Computed values

## Fm-3m SrSe(100)/F-43m LuNiSb(100) interface
r²SCAN+rVV10 results
work of separation W_sep: 1.49 J m⁻²
shortest nearest-neighbour distance across the interface: 2.62 Å
interface dipole Δ: -1.58 eV

## hexagonal GaN2Ti5Zn2 (No. 187)
r2SCAN meta-GGA results
remark: the magnetic order is undecided
largest atom-resolved magnetic moment: 0.91 Bohr magnetons
magnetisation μ0M: 0.00 T
unsigned degree of spin polarisation at EF: 0.00 %
energy advantage of parallel spin alignment over the best alternative arrangement: -1 meV per magnetic atom

## F-43m GaSb(111)A on R-3m B(10-11)
r²SCAN+rVV10 with HSE06 band edges results
barrier height for holes going from GaSb to B: -0.0379 eV
barrier height for electrons going from B to GaSb: -1.48 eV

## vertical In2Se3-oct/TeO2 heterostructure of monolayers
HSE06 with r²SCAN's spin-orbit shift results
calculated Eg(TeO2): 3.67 eV
calculated Eg(In2Se3-oct): 1.50 eV

## P21/m MoTe2(001)/I41/amd YVO4(100) interface
r²SCAN+rVV10 results
shortest nearest-neighbour distance across the interface: 3.27 Å
interface dipole Δ: -0.327 eV

## Fm-3m CaS(100) covered by Cmc21 MoP2(111), lattice match 2
r²SCAN+rVV10 with HSE06 band edges results
remark: this method failed a lab check: a barrier's change between two metals on one substrate
electron Schottky barrier: 1.64 eV
hole Schottky barrier: 1.76 eV

## tetragonal Na2S4SiZn (No. 82)
r2SCAN meta-GGA results
E_form: -1.12 eV/atom

## Fm-3m RbBr(100) covered by Fm-3m Al(111)
r²SCAN+rVV10 with HSE06 band edges results
remark: this method failed a lab check: a barrier's change between two metals on one substrate
electron Schottky barrier: 2.30 eV
hole Schottky barrier: 3.06 eV